Simulation summary

A Cl atom (bonded to Zr; 1.7 Å above the adsorbate-free surface's top heavy atom) of intact adsorbed ZrCl4 on bare amorphous Al2O3 (coverage 0.90 per nm²) was studied in r2SCAN+rVV10 (remark: one small patch, and a learned potential made the glass; at best metastable, as a reacted form is lower), where its internuclear distance of the chlorine-zirconium bond equals 2.37 angstrom.